Simulation summary

According to PBEsol on HSE06 geometries, Cd on Ga's site next to Fe on Ga's site in wurtzite GaN [P63mc] (charge 0, spin 2, about C1 symmetry, nucleus: Ga with 4 N at 1.93 to 1.95 Å, 3.23 Å from the atom with the most spin) has a ⁶⁹Ga quadrupole coupling constant of 9.93 MHz and a net spin within the atom's Voronoi cell of 0.019 electrons.
At the r2SCAN on HSE06 geometries level, Cl at the O position next to Ca at the Ga position in beta-Ga2O3 [C2/m, no. 12] (charge +1, spin 1/2, on the O site with 3 Ga at a mean 1.91 Å and the Ga site with 6 O at a mean 2.00 Å, about C1 symmetry, nucleus: Ga with 4 O at 1.83 to 1.87 Å, 4.32 Å from the atom with the most spin) shows a ⁶⁹Ga quadrupole coupling constant of 15.3 MHz and a net spin within the atom's Voronoi cell of 0.001 electrons.